amorphous 10:1:1 indium-gallium-zinc oxide, O atom (bonded to 2 In and 1 Ga; 3.23 Å from the defect) at an O vacancy (charge 0; the missing O was bonded to 2 In and 1 Ga; nearest metals Ga at 1.8 Å, In at 2.1 Å, In at 2.6 Å, In at 3.1 Å and In at 3.2 Å) by HSE06 on r2SCAN geometries (remark: such values missed their lab check; a learned potential made the glass; it may ionize in a larger cell) → ¹⁷O QCC (C_Q) 4.67 MHz
gas-phase reaction Sn(nPr)Cl3 → SnCl3 + nPr by a collision-limit estimate on r2SCAN-D4//PBE0-D3(BJ) (remark: not checked against measurements) → log₁₀ of the upper-bound high-pressure-limit rate coefficient in s⁻¹ at 200 °C -7.4, log₁₀ of the upper-bound high-pressure-limit rate coefficient in s⁻¹ at 300 °C -2.6, log₁₀ of the upper-bound high-pressure-limit rate coefficient in s⁻¹ at 400 °C 0.7